DFT (r2SCAN) run on LuTaOs4Sn2 (P4/mmm) finished: ΔH_f = -0.16 eV/atom
r2SCAN+rVV10 run on Hg3(BH4)2Te2 (I213) finished: ΔH_f = 0.02 eV/atom
DFT (r2SCAN) run on NiTi6N7 (C2/m) finished: ΔH_f = -1.65 eV/atom
DFT (r2SCAN) run on Th7Cd2As5 (Cmmm) finished: ΔH_f = -1.12 eV/atom
r2SCAN+U run on Cu2ThO4 (P42/nnm) finished: ΔH_f = -2.12 eV/atom
DFT (r2SCAN) run on Y2Co3 (Cmce) finished: ΔH_f = -0.12 eV/atom
r2SCAN+U run on Mn2AlO2F3 (Cc) finished: ΔH_f = -2.88 eV/atom
r2SCAN+rVV10 run on MgV2S4 (Fd-3m) finished: ΔH_f = -1.30 eV/atom